Computed values

At the RPBE//r2SCAN+rVV10 level, the etch step *CuCl + *Cl → CuCl2(g) (the Cu is an adatom, and takes Cl from the terrace) on Cu(111) with 1.1 Cl per nm² on its terrace (0.88 nm² cell) (remark: not checked against measurements; the open-shell product is less sure) shows an E$_{rxn}$ to the isolated products of 1.57 eV and a reaction energy of the product desorption step of 1.85 eV.